Computed values

At the transition-state theory on rev-vdW-DF2//r²SCAN+rVV10 level, the reaction [CHO2]* + Mo(CO)6 → [CHO2]Mo(CO)5* + CO at a full inhibitor layer of HCOOH (bound by HCOOH + OH* → CHO2* + H2O; 4.5 per nm²) on amorphous Al2O3 with 7.2 OH/nm² (1.11 nm² periodic slab, gas held at 10 Pa) (remark: not checked against measurements; one patch of a glass that a learned potential made; the slab has a lower form; with estimated vibrations) shows an Arrhenius activation energy of the reaction from the adsorbed state at 250 °C of 1.26 eV, a log10(k/s⁻¹) from the adsorbed state at 250 °C of 0.6, a decadic logarithm of the reverse reaction rate constant, k in s⁻¹, at 250 °C of 7.5 and a decadic logarithm of the reaction probability per incident molecule at 250 °C of -12.8. According to LAK on r²SCAN geometries, an O atom (bonded to 3 In and 1 Zn; 3.51 Å from the defect) at interstitial H (charge +1; as a hydroxyl; nearest metals In at 2.4 Å, In at 2.5 Å, In at 2.6 Å, Ga at 3.1 Å and In at 3.1 Å) in In-Ga-Zn oxide (amorphous, 3:1:1 metal atomic ratio) (remark: such values missed their lab check; a learned potential made the glass) has a C_Q (e²qQ/h) of ¹⁷O of 3.34 MHz. According to r²SCAN+rVV10, a free-standing (100) film of 5 cation layers cut from antipolar orthorhombic (Pbca) HfO2 (indexed on a 10.0 × 5.2 × 5.0 Å cell, bare) (remark: not checked against measurements) has an E_surf (mean of both faces) of 2.45 J/m2, a ΔE vs. bulk monoclinic (P21/c) of 829.5 meV per cation, a ΔE_bulk of the parent phase relative to the m-phase (P21/c) of 24.0 meV per cation and an unsigned vacuum potential jump ΔV_vac between opposite faces of 0.23 eV. At the scalar-relativistic r²SCAN level, a free pair of neutral silver and iodine atoms (lowest-lying state found, rV(r)/(Z_1Z_2) in atomic units) (remark: not checked against measurements) shows a screening function χ at an internuclear separation of 1.4 Å of 0.00179, a screening function χ at an internuclear separation of 1.5 Å of 0.00121, a screening function χ at an internuclear separation of 1.6 Å of 0.000802, a screening function χ at an internuclear separation of 1.8 Å of 0.000293, a screening function χ at an internuclear separation of 2 Å of 2.64e-05 and a screening function χ at an internuclear separation of 2.2 Å of -0.000109. According to r²SCAN+rVV10, perovskite CaTiO3 with 6 Y for Ca and 6 Al for Ti in 8 formula units (one quasi-random cell, stress-free) (remark: not checked against measurements; the perovskite cell's tilts and polarity may come from its cation order) has a formation energy relative to 0.25 perovskite CaTiO3 + 0.75 perovskite YAlO3 of 59.5 meV per formula unit. According to HSE06 + transition-state theory with r²SCAN prefactors, oxygen vacancy in amorphous indium–gallium oxide (In:Ga atomic ratio 1:2) (180-atom model no. 6) (remark: a learned potential made the glass; not checked against measurements; corrected for the glass's own relaxation) has a log₁₀(D / cm² s⁻¹) at 100 °C for E_F = E_CBM, including trapping at q = 0 of -22.2, a log₁₀(D / cm² s⁻¹) at 200 °C for E_F = E_CBM, including trapping at q = 0 of -17.6, a log₁₀(D / cm² s⁻¹) at 300 °C for E_F = E_CBM, including trapping at q = 0 of -14.7 and a log₁₀(D / cm² s⁻¹) at 400 °C for E_F = E_CBM, including trapping at q = 0 of -12.6. At the TASK on r²SCAN geometries level, 3C-SiC (F-43m) containing 3.0×10²¹ cm⁻³ of substitutional As_C (6.25% of the C sublattice) (non-SOC calculation, ordered array of neutral impurities, host at its undoped r2SCAN lattice constants) (remark: not checked against measurements; the Fermi level is uncertain) shows an E_F − E_C of 0.846 eV. At the r2SCAN level, Li on Zn's site next to interstitial H in wurtzite ZnO (space group P63mc) (charge 0, C3v symmetry, local vibrational mode: the 2nd highest of 5, a bend or wag of H across its bond to O, 2-fold degenerate) shows a fraction of the mode's kinetic energy localized on the defect's H atom of 0.66, a fraction of the mode's kinetic energy localized on the defect's Li atom of 0.13, a fraction of the mode's kinetic energy on one O atom 0.97 Å from the defect H atom of 0.10 and a fraction of the mode's kinetic energy on one O atom 1.87 Å from the defect Li atom of 0.02. At the detailed balance with unit sticking on rev-vdW-DF2 level, CH3NH2 on Si-terminated NbSi2(10-12) (remark: this method missed its lab check on binding energies; the surface itself rearranges) shows a log₁₀ of the desorption rate coefficient in s⁻¹ at 200 °C of 6.8, a log₁₀ of the desorption rate coefficient in s⁻¹ at 300 °C of 8.5 and a log₁₀ of the desorption rate coefficient in s⁻¹ at 400 °C of 9.7. According to RPBE ΔSCF on r²SCAN+rVV10 geometries, an N atom (in H4NSi3; bonded to 3 Si, and to 2 Ru of the surface) of reacted trisilylamine (split into H4NSi3 (on O and Ru) and 5 × H (on Ru)) on Ru(0001)-(2×2) with 0.25 ML of O in hcp sites (adsorbed at a surface density of 0.99 × 10¹⁴ per cm²) (remark: its lab check passed, but had no case like this; other products may be lower) has a N 1s core-electron binding energy (CEBE) from E_F on a scale anchored to one measured line of 397.37 eV. According to HISS, Te on O's site in monoclinic ZrO2 (space group P21/c) (on the O site with 4 Zr neighbours at a mean 2.21 Å, net spin 1 μB at charge +3 and 0 μB at charge +2, in a metastable form at charge +2) (remark: it has rearranged away from the named sites; one charge is never the lowest (negative U); such values missed their lab check) has a lattice relaxation energy in charge state +3, starting from the relaxed structure of charge state +2 of 1.24 eV, a Huang–Rhys factor for lattice relaxation after the charge-state change +2 → +3, evaluated in charge state +3 of 37, a ħω_eff, charge state q = +3, along the +3/+2 configuration coordinate of 29 meV, a lattice relaxation energy in charge state +2, starting from the relaxed structure of charge state +3 of 1.43 eV, a Huang–Rhys factor for lattice relaxation after the charge-state change +3 → +2, evaluated in charge state +2 of 44 and a ħω_eff, charge state q = +2, along the +3/+2 configuration coordinate of 29 meV. At the transition-state theory on optB88-vdW//r²SCAN+rVV10 level, the reaction [C2H2N3]* + Hf(NMe2)4 → NMe2* + [C2H2N3]Hf(NMe2)3 (Hf(NMe2)4 = tetrakis(dimethylamido)hafnium) at a full inhibitor layer of 1,2,4-triazole (bound by triazole + NH2* → C2H2N3* + NH3; 3.4 per nm²) on amorphous Si3N4 film surface with NH2 and NH site densities of 4.3 and 4.3 nm⁻², respectively (1.16 nm² periodic slab, gas held at 10 Pa) (remark: not checked against measurements; its edge-sharing tetrahedra may be unusually reactive; one patch of a glass that a learned potential made; the slab has a lower form; with estimated vibrations) shows a log10 of net reaction events per site per second at 150 °C, disregarding competing reactions of -12.8, a log10 of net reaction events per site per second at 250 °C, disregarding competing reactions of -11.6 and a log10 of net reaction events per site per second at 350 °C, disregarding competing reactions of -10.8. At the r²SCAN+rVV10 level, polar orthorhombic (Pca21) Hf0.5Zr0.5O2 with Ca on 3.12% of the cation sites and compensating vacancies on 1.56% of the O sites ((001) film with ε_xx = ε_yy = -1% in the film plane, one Zr16Hf15CaO63 SQS supercell, homogeneous reversal, former spacer layers carrying the polarization afterwards and former polar layers acting as spacers) (remark: not checked against measurements) shows a barrier height for polarization switching of 57.5 meV per formula unit, an energy offset of the reversed-polarization state from the starting state, without dopant migration of 20.5 meV per formula unit and a half the switched polarization along c of 52.5 μC/cm2. At the a collision-limit estimate on PBE0-D3(BJ) level, the gas-phase reaction CuCl(PMe3) → CuCl + PMe3 (remark: not checked against measurements) shows a log10(k∞,max/s⁻¹) at 200 °C of -6.9, a log10(k∞,max/s⁻¹) at 300 °C of -2.6 and a log10(k∞,max/s⁻¹) at 400 °C of 0.4. At the r²SCAN+rVV10 level, the band of the Al-F stretch of F bonded to Al (3 modes per cell) on AlN(0001), with three F for every four top Al atoms (supercell cross-section 1.0 nm²) (remark: not checked against measurements; the slab has an unscreened polarization field) shows an IR band intensity per simulation cell (electric field along the surface normal) of 150 km/mol. At the B3LYP-D4/C-PCM with 12 explicit outer waters level, [Ru(NH2OH)(OH)(H2O)4]+ in water (octahedral, singlet, ligand bound by 1 amine N, protonated at O on N; ligand, in any protonation state: hydroxylamine) shows an average Ru–N(amine) bond length of 2.065 Å, a Ru–O(H) bond length (avg.) of 2.124 Å, a ⟨r(Ru–OH2)⟩ of 2.179 Å, a number of hydrogen bonds accepted from the solute by outer-shell water molecules of 9 and a H-bond count with outer waters (solute as acceptor) of 7.